First-principles data

GaN(0001), with OH on three in four of the top Ga atoms and H2O on the rest, after adsorbing 3.8 HCl per nm² (1.05 nm² cell) was studied in r2SCAN+rVV10 (remark: a rebuilt layer, which a real surface needn't reach; the polar slab has an unscreened field; the starting surface has a lower form), where its mean Bader charge after the modification (surface N bonded to 1 H of the added atoms) equals -1.50 e.